Calculated properties

When Mo(CO)2* dissociation into Mo(CO)* and CO* on Mo(111) is calculated with rev-vdW-DF2 (remark: the saddle has no imaginary mode on a rigid slab), the molybdenum-carbon distance in the activated complex (bond being broken) is 3.41 Å, the net adsorbate charge at the transition state from Bader analysis is -1.61 e and the ΔZPE‡ (forward) is -0.02 eV.